{"compound": "La2CoCuC", "space_group": "P4/mmm", "method": "DFT (r2SCAN)", "electronic DOS in a window of about ±0.4 eV centered on the Fermi energy [states/eV per atom]": 0.554}
{"compound": "CdZn2Se3(0 1 0) surface", "space_group": "Cc, monoclinic", "system": "d_slab = 18.4 Å", "method": "DFT (PBEsol)", "ionization potential (IP) [eV]": 5.62}
{"compound": "Y5IrZn4(1 1 0) surface", "space_group": "P4/mmm, tetragonal", "system": "d_slab = 9.9 Å", "method": "DFT (PBEsol)", "γ_surf [J/m²]": 1.20}
{"compound": "TiNb2", "space_group": "I4/mmm, tetragonal", "system": "substitutional Zr on the Ti site (Zr_Ti), substitution level 1/9", "method": "DFT (PBEsol)", "electronic DOS in a window of about ±0.4 eV centered on the Fermi energy [states/eV per atom]": 1.536}
{"compound": "CaY2As2", "space_group": "P4/mbm", "method": "hybrid DFT (HSE06)", "electronic DOS in a window of about ±0.2 eV centered on the Fermi energy [states/eV per atom]": 0.142}
{"compound": "In3Al2As5", "space_group": "C2/m", "system": "neutral In vacancy (site 2 of 2), 30-atom cell, from the pure elements", "method": "r²SCAN+rVV10", "ΔE_f [eV]": 1.63}
{"compound": "MnNi3Se4", "space_group": "P-43m", "method": "hybrid DFT (HSE06)", "remark": "doubtful: it includes the strain energy of another functional's geometry", "heat of formation [eV per atom]": -0.11}
{"compound": "Hg2Zn3Se2STe2", "space_group": "Cm", "method": "DFT (r2SCAN)", "remark": "doubtful", "hole eff. mass (directional harmonic avg.) [mₑ]": 0.150}
{"compound": "ordered Zr0.375Ti0.625N", "space_group": "F222, orthorhombic", "system": "substitutional P on the N site (P_N) (site 2 of 5), substitution level 1/16", "method": "DFT (r2SCAN)", "ΔE_sub [eV]": 3.78}
{"compound": "NbCo3Ni3Al", "space_group": "Amm2", "system": "neutral Ni-on-Al antisite, 32-atom cell", "method": "hybrid DFT (HSE06)", "electronic DOS in a window of about ±0.4 eV centered on the Fermi energy [states/eV per atom]": 0.339, "electron spin polarization in an energy window around E_F [%]": -12.75, "net spin magnetization integrated over the cell [μ_B]": 21.79, "largest local spin magnetic moment μ_spin [μ_B]": 1.845}
{"compound": "Ti7TaC4", "space_group": "R3m, rhombohedral", "system": "neutral N interstitial (N_i), cell size N_atoms = 24", "method": "r²SCAN+SOC", "electronic DOS in a window of about ±0.4 eV centered on the Fermi energy [states/eV per atom]": 0.471}
{"compound": "WSTe", "space_group": "P63mc", "system": "sheet, 1 layer", "method": "rev-vdW-DF2", "average nearest-neighbor distance ⟨d_NN⟩ [angstrom]": 2.533, "thickness d from the bottommost to the topmost atom [angstrom]": 3.403, "lattice parameter along the a axis [angstrom]": 3.347}
{"compound": "Cd5HgTe6", "space_group": "P1, triclinic", "system": "neutral Hg antisite on the Te site (Hg_Te) (site 1 of 6), 24-atom supercell, referenced to the pure elements", "method": "PET-OMat-S (machine-learned potential)", "ΔE_f [eV]": 2.32}
{"compound": "ScZrTe", "space_group": "P4/nmm, tetragonal", "method": "mBEEF", "electronic DOS in a window of about ±0.2 eV centered on the Fermi energy [states/eV per atom]": 0.655}
{"compound": "PtAuCuIn(1 0 0) surface", "space_group": "I-4m2, tetragonal", "system": "d_slab = 9.9 Å", "method": "DFT (PBEsol)", "γ_surf [J/m²]": 1.43}
{"compound": "Ga3BN3P", "space_group": "P3m1, trigonal", "system": "neutral Ga vacancy (V_Ga) (site 1 of 3), cell size N_atoms = 32", "method": "r²SCAN+D4", "remark": "doubtful: the moment doesn't fit the electron count, so bands are partly filled on this k-mesh", "net spin magnetization integrated over the cell [μ_B]": 2, "largest local spin magnetic moment μ_spin [μ_B]": 0.535}
{"compound": "CuBS2", "space_group": "I-42d, tetragonal", "system": "substitutional Se on the Cu site (Se_Cu), substitution level 1/8", "method": "SOGGA11", "remark": "doubtful", "ΔE_sub [eV]": 3.67}
{"compound": "YRuPO", "space_group": "P4/nmm, tetragonal", "system": "neutral Ru antisite on the Y site (Ru_Y), 32-atom supercell, referenced to the pure elements", "method": "N12", "remark": "doubtful: it includes the strain energy of another functional's geometry", "ΔE_f [eV]": 8.45}
{"compound": "YRh5SnP2", "space_group": "P4/mmm, tetragonal", "method": "DFT (PBEsol)", "electronic DOS in a window of about ±0.4 eV centered on the Fermi energy [states/eV per atom]": 0.421}
{"compound": "Ga7N3Sb2As2", "space_group": "P1, triclinic", "method": "PET-OMAD-S (machine-learned potential)", "transverse sound velocity v_t of the polycrystalline aggregate [km s⁻¹]": 2.802, "Debye temperature (elastic) [K]": 353.8}
{"compound": "Mn2IrCo2PtGa2", "space_group": "P-4m2", "system": "neutral Ir-on-Co antisite (site 2 of 2), 32-atom cell, from the pure elements", "method": "DFT (PBEsol)", "ΔE_f [eV]": -0.10}
{"compound": "SnPtO4(1 1 0) surface", "space_group": "I41md, tetragonal", "system": "d_slab = 6.9 Å", "method": "r²SCAN+rVV10", "theoretical smallest direct gap [eV]": 0.411}
{"compound": "VMnIr2", "space_group": "P4/mmm", "system": "neutral Mn vacancy, 32-atom cell", "method": "DFT (r2SCAN)", "remark": "doubtful", "electronic DOS in a window of about ±0.4 eV centered on the Fermi energy [states/eV per atom]": 0.854, "electron spin polarization in an energy window around E_F [%]": -27.10, "net spin magnetization integrated over the cell [μ_B]": 13.78}
{"compound": "LaZn2In", "space_group": "Pmma, orthorhombic", "method": "DFT (PBEsol)", "average volume per atom [A^3/atom]": 21.5}